Q: What does PBEsol on rescaled r2SCAN geometries give for a single Cl atom inserted into amorphous Ta$_{50}$N$_{32}$O$_{18}$ (zero-point energy omitted, average of the model structures) (remark: not checked against measurements; a cell of the glass isn't fully settled; a most stable site has a host atom moved to another place, and a lower one may have been missed; a learned potential made the glass)?
A: The E$_{sol}$ (most stable site, per atom, vs. Cl$_2$ gas) is -1.82 eV.

Task: estimate the LDA result for wurtzite GaN alloyed with Li and Ti at 8.33% and 16.7% of the cation sites, respectively (cell and ions relaxed to zero stress, single Ga$_{36}$Ti$_8$Li$_4$N$_{48}$ SQS cell) (remark: not checked against measurements).
Answer: static dielectric constant perpendicular to c at fixed strain 11.40 and c-axis static dielectric constant, strain-clamped 12.95

Q: What does HSE06 give for the Ti–N complex (Ti$_\text{Hf}$–N$_\text{i}$) in monoclinic HfO$_2$ (net magnetization 0 μB (q = +1), 1 μB (q = 0), metastable geometry for q = +1) (remark: one charge is never the lowest (negative U); the host also self-traps holes; such energies were too low in their lab check)?
A: The vertical transition energy for radiative hole capture, initial charge state 0 is 0.50 eV and the optical ionization energy (vertical) for hole detrapping from charge +1 is 3.05 eV.

Q: What does HSE06 give for Al_Zr defect near the interface between amorphous ZrO$_2$ and the amorphous Al$_2$O$_3$ beneath it (at a depth of 2.7 Å in amorphous ZrO$_2$ from interface 1, 8-fold coordinated by O) (remark: one site in one model)?
A: The M$_{tot}$ (spin) for charge state +1 is 0.00 μB, the d$_{min}$ of the Al atom (bond to O, q = +1) is 1.775 angstrom and the IAO partial charge on Al (charge state +1) is 1.23 e.

Task: estimate the ωB97M-V/SMD//B3LYP-D4 result for hydrolytic cleavage of the germanium–silicon bond of the SiGe model compound GeH(OH)$_2$-SiH$_3$ by H$_3$O⁺ in aqueous acid (dissociative mechanism, 3 additional explicit waters, etchant concentration 1 mol/L) (remark: this method missed its lab check; no saddle was found, so a constrained structure stands in for it; probably too high, as the hydronium must stay beside the bond).
Answer: Gibbs energy of the Ge–O bond-forming transition state (TS2) at 25 °C measured from the reactants at infinite separation 141.8 kJ mol⁻¹

Q: What does RPBE//rev-vdW-DF2 give for the reaction Ru(C6H6)(chd)* + O* → Ru(chd)* + cyclo[CH(O)CHCHCHCHCH]* on Ru(10-11) (chd: 1,3-cyclohexadiene) (remark: only an estimate, as no saddle converged)?
A: The activation energy E$_a$ (reference: reactants adsorbed separately) is 1.15 eV.

Task: estimate the HSE06 on r2SCAN geometries result for an O atom (neighbours Ga at 1.84 Å (which has 3 O), Zn at 1.86 Å (3 O), Zn at 1.93 Å (4 O); 2.34 Å from the defect) at an O vacancy (charge 0; the missing O was bonded to 2 Ga and 1 Zn; nearest metals Ga at 1.5 Å, Ga at 1.6 Å, Zn at 2.4 Å, Zn at 3.1 Å and Ga at 3.2 Å) in amorphous GaZnO_x (Ga/Zn = 2/1) (remark: such values missed their lab check; a learned potential made the glass).
Answer: NQCC C_Q for ¹⁷O 4.50 MHz and EFG asymmetry parameter η 0.53

Q: What does rev-vdW-DF2 give for adsorbed Mo(PF$_3$) on Si-terminated Mo$_5$Si$_3$(110) (remark: a ligand is bound by another atom than usual)?
A: The shortest Mo–Si bond length between adsorbate and surface is 2.37 angstrom, the shortest adsorbate-surface Mo-Mo bond length is 2.88 angstrom, the shortest P–Mo bond length between adsorbate and surface is 2.31 angstrom, the maximum F–P bond distance in the adsorbate is 1.73 angstrom and the Mo–F bond distance in the adsorbate is 2.25 angstrom.

Q: What does LDA give for SrTiO$_3$ perovskite with 2 Na on Sr sites and 1 oxygen vacancy per 8 f.u. (configuration: lowest-energy found, stress: none, space group: Pm, axes: pseudocubic (a ≤ b ≤ c)) (remark: not checked against measurements; the cell is polar, so this may be a frozen ferroelectric's response; its symmetry isn't settled; omits the quantum motion that keeps real SrTiO3 non-polar; includes local shifts around the defects)?
A: The ionic contribution to the polarization based on formal charges is 7.5 μC cm⁻².

Task: estimate the r2SCAN with half a core hole result for an O atom (neighbours Ga at 1.95 Å (which has 5 O), In at 2.07 Å (5 O), In at 2.07 Å (6 O)) in amorphous InGaZnO4 of low density (5.24 g/cm³) (defect-free, quenched sample 6, 1 eV broadening, energy scale calibrated to ZnO's measured peak) (remark: such values missed their lab check; a learned potential made the glass).
Answer: rising-edge energy at 0.25 Mb in the O K-edge absorption spectrum 531.38 eV, O K-edge absorption centroid position in the 528–548 eV window 538.65 eV, position of the 1st of 4 absorption peaks at the O K edge 533.3 eV, O K-edge photoabsorption peak location (no. 2 of 4) 535.2 eV, photon energy at the 3rd of 4 O K-edge absorption maxima 537.5 eV and O K-edge XANES peak energy (peak 4 of 4) 539.8 eV

Task: estimate the HSE06 result for Sc on Zn's site in zinc-blende ZnS in F-43m (in its lowest form at each charge) (remark: not checked against measurements).
Answer: shift of the defect formation energy on -1.5% hydrostatic volume change, q = +1, Fermi level pinned at the valence band maximum 91 meV, shift of the defect formation energy on +1.5% hydrostatic volume change, q = +1, Fermi level pinned at the valence band maximum -88 meV, change in defect formation energy at -2% biaxial strain in the (001) plane, most favorable orientation, charge state +1, Fermi level at the VBM 148 meV, change in defect formation energy at +2% biaxial strain in the (001) plane, most favorable orientation, charge state +1, Fermi level at the VBM -10 meV, change in defect formation energy at -1% strain under uniaxial stress along [110] for charge state +1, most favorable orientation, Fermi level at the VBM 66 meV and change in defect formation energy at +1% strain under uniaxial stress along [110] for charge state +1, most favorable orientation, Fermi level at the VBM -1 meV

Task: estimate the r2SCAN result for a Fe-on-Mg substitution (FeMg) in rock-salt MgO (μ$_{tot}$(q = +1) = 5 μB, μ$_{tot}$(q = 0) = 4 μB).
Answer: configuration coordinate displacement ΔQ for the +1/0 transition 1.08 amu^½ Å and peak atomic displacement for the +1/0 charge-state pair 0.11 angstrom